## SbBP2 (P3m1, no. 156)
PBEsol+D3(BJ) results
DOS near EF (about ±0.4 eV): 0.223 states/eV per atom